Calculated properties

defect chalcopyrite zinc gallium sulfide, N substituting for S, at the allowed chemical potentials that minimize its formation energy by r2SCAN with HSE06 band edges → ΔE_f(q = +3) with the Fermi energy at the VBM 2.42 eV, ΔE_f(q = +2) with the Fermi energy at the VBM 2.15 eV, ΔE_f(q = 0) with the Fermi energy at the VBM 2.47 eV, ΔE_f(q = -1) with the Fermi energy at the VBM 3.85 eV
MgCd2Se2S (Cmc21), (310) surface, ending in CdSe over MgCdSeS by r2SCAN+rVV10 → surface energy per unit area 0.52 J/m2